DFT results

DFT-r2SCAN run on Mn₄FeNi₅ [#83] finished: theoretical band-gap energy = 0.00 eV
DFT-r2SCAN run on BaPdTiS₃ [#63] finished: ρ = 5.19 g/cm3, E_compound − E_competing phases = 143 meV atom⁻¹, crystal binding energy relative to isolated atoms = 4.77 eV per atom, density of states at the Fermi energy = 0.19 per eV per atom
DFT-r2SCAN run on TbCuAs₂ [#129] (remark: 4f moments left out) finished: magnetic moment = 0.00 μB/atom
r2SCAN+U run on Mn₄VO₅ [#11] finished: ρ = 5.41 g/cm3, E_compound − E_competing phases = 32 meV atom⁻¹
r2SCAN+U run on Mn₃Cr₂F₁₂ [#148] finished: max. atomic moment = 4.24 μ_B, Js = 0.00 T, lowest energy among non-FM spin configurations, referenced to FM = -3 meV per magnetic atom
DFT-r2SCAN run on Pd₃SeS₃Cl₂ [#8] finished: average volume per atom = 22.1 A^3/atom
DFT-HSE06 run on NaLu₂NbO₆ [#146] finished: average volume per atom = 13.0 A^3/atom
DFT-HSE06 run on TaSCl₃ [#113] finished: theoretical direct gap Eg^dir = 3.38 eV
DFT-r2SCAN run on CrH(NH₂)₂ [#15] finished: magnetic moment = 0.00 μB/atom
DFT-r2SCAN run on Heusler Ni2ZrGa [Fm-3m] finished: magnetic moment = 0.00 μB/atom
r2SCAN+rVV10 run on Bi₂Ge₇Te₁₀ [#8] finished: formation energy from the elements = -0.09 eV per atom
DFT-r2SCAN run on Tl₂Cd₂Te₃ [#12] finished: ρ = 6.74 g/cm3, E_compound − E_competing phases = 19 meV atom⁻¹, crystal binding energy relative to isolated atoms = 2.33 eV per atom
DFT-r2SCAN run on BaTi₂OTe₂ [#123] finished: max. atomic moment = 0.82 μ_B, Js = 0.00 T, absolute value of the spin polarization at EF = 0.0 %, lowest energy among non-FM spin configurations, referenced to FM = -109 meV per magnetic atom
DFT-r2SCAN run on K₂PH₂ [#8] finished: formation energy from the elements = -0.32 eV per atom
r2SCAN+U run on CsV₂F₇ [#5] finished: ρ = 3.70 g/cm3, E_compound − E_competing phases = 66 meV atom⁻¹
DFT-r2SCAN run on Mn₆Fe₃NiGa₂ [#119] (remark: the magnetic order is undecided) finished: magnetic moment = 0.45 μB/atom